{"formula": "orthorhombic CsRb2MgBr5", "sg": "#71", "case": "(100) face, film thickness 10.5 Å", "xc": "hybrid DFT (HSE06)", "computed band gap E_g [eV]": 4.47}
{"formula": "trigonal SrRuFeO6", "sg": "#149", "case": "(11-20) face, film thickness 5.0 Å", "xc": "hybrid DFT (HSE06)", "computed band gap E_g [eV]": 2.11}
{"formula": "rhombohedral Ta3FeCo7Sn", "sg": "#160", "xc": "DFT-PBEsol", "computed band gap E_g [eV]": 0.00}
{"formula": "triclinic HgHI", "sg": "#1", "case": "two-dimensional crystal, 1L", "xc": "HSEsol", "computed band gap E_g [eV]": 2.38}
{"formula": "monoclinic Sc4Ni4Ga3Si", "sg": "#10", "xc": "DFT (r2SCAN)", "computed band gap E_g [eV]": 0.00}
{"formula": "monoclinic GdRuO4", "sg": "#14", "xc": "PBEsol+DMFT", "remark": "not the ground state; 4f levels left out", "computed band gap E_g [eV]": 0.00}
{"formula": "tetragonal CoPt3Ni2Cu2Al8", "sg": "#107", "xc": "PBEsol+DMFT", "computed band gap E_g [eV]": 0.00}
{"formula": "trigonal CaMn2O8", "sg": "#164", "xc": "DD-r2SCANH+SOC", "computed band gap E_g [eV]": 4.15}
{"formula": "orthorhombic Sr4Cu3NiGe2Si2", "sg": "#42", "xc": "DFT (r2SCAN)", "computed band gap E_g [eV]": 0.00}
{"formula": "monoclinic Rh4NiZn", "sg": "#12", "case": "(100) face, film thickness 13.0 Å", "xc": "hybrid DFT (HSE06)", "computed band gap E_g [eV]": 0.00}
{"formula": "cubic PdAsN", "sg": "#198", "xc": "DFT-PBEsol", "computed band gap E_g [eV]": 0.00}
{"formula": "hexagonal ScAuIn", "sg": "#194", "case": "(10-10) face, film thickness 4.1 Å", "xc": "hybrid DFT (HSE06)", "computed band gap E_g [eV]": 0.00}